Computed values

crystal & symmetry & case & theory & remark & result \\
\hline
rhabdophane-type YPO₄ & - & - & DFT-r2SCAN & - & net spin moment 0.00 μB/atom \\
SnBi4Po7 & P-3m1 & - & DFT-HSE06 & - & computed minimum vertical gap between the valence and conduction bands 0.06 eV \\
Cs2SnP2 & Ibam & - & HSEsol & - & computed energy band gap 2.06 eV \\
RbPt4Sn12 & Im-3 & - & DFT-r2SCAN & - & net spin moment 0.00 μB/atom \\
Sr4Se3 & R-3m & - & a learned potential, harmonic, on a structure that the potential relaxed and DFT didn't & - & wavenumber of the lowest-lying q = 0 optical phonon computed with an ML potential (negative for an unstable mode) 46 cm-1; highest zone-centre mode wavenumber from an ML force field neglecting LO/TO splitting 189 cm-1; lowest vibrational wavenumber among modes that double the unit cell (machine-learned force field, negative when imaginary) 18 cm-1; imaginary soft-mode frequency from an ML potential (most negative value, 0 if none) 0 cm-1; maximum phonon frequency (machine-learning potential) 189 cm-1; average vibrational frequency calculated with a machine-learned force field 114 cm-1 \\
LaMo₅O₈ & P2₁/c & - & DFT-PBEsol & - & shear elastic modulus 89 GPa; tensile modulus 235 GPa \\
BaZn₂Si₂O₇(2 2 1) surface & Cmcm & - & DFT-r2SCAN & perhaps lowered by a distortion & specific surface energy 0.89 J/m2 \\
Ag5Al3 & C2/m & - & DFT-r2SCAN & - & volume 16.5 Å³/atom \\
CeV2O5 & Cmcm & - & DFT-r2SCAN & - & ΔH_f -3.02 eV/atom \\
CuP₂O₆(1 1 0) surface & C2/c & - & DFT-r2SCAN & - & ionisation energy 8.68 eV \\
Ca₂Pd₃Au & R3̄m & - & DFT-r2SCAN & - & ΔH_f -0.75 eV/atom \\
A15 V3Si & Pm-3n & - & DFT-r2SCAN & - & blueshift of the highest-frequency Raman-active mode under 1% linear compression 12.3 cm-1 \\
La₄Te₃ & I4̄3d & - & r2SCAN+rVV10 & - & median-to-maximum ratio of the plasma frequencies along the three principal axes 1; solar absorptance α_s (flat surface) 43 %; visible light transmission (VLT) at 10 nm film thickness 65 %; plasmonic quality factor −ε_1/ε_2 at 633 nm 1.24; reflectance R at λ = 633 nm 68 %; reflectance difference between polarizations at 633 nm 0 points \\
CdGaON & Pca2₁ & - & DD-r2SCANH with spin-orbit coupling & - & computed energy band gap 1.99 eV \\
Y5V2O12 & P-1 & - & r2SCAN+U & - & net spin moment 0.00 μB/atom \\
In3AlBi4 & P-43m & (210) surface & r2SCAN+rVV10 & - & specific surface energy 0.45 J/m2 \\